Computed values

When ZrTiVN3 (No. 164) (P-3m1 ordered phase, 0% dissimilar pairs) is calculated with PET-OMAD-S (machine-learned potential), the energy relative to the P3m1 order is -1.575 meV/atom. When Hf2SSe3 (P-3m1) (P-3m1 order with 25% unlike pairs) is calculated with PBE+D3(BJ), the energy relative to the P3m1 order is 0.111 meV/atom.